DFT results

Ga$_{6}$Ba$_{5}$O$_{14}$ (Cmc2$_{1}$, #36) | r2SCAN+rVV10 | low-frequency dielectric constant 10.0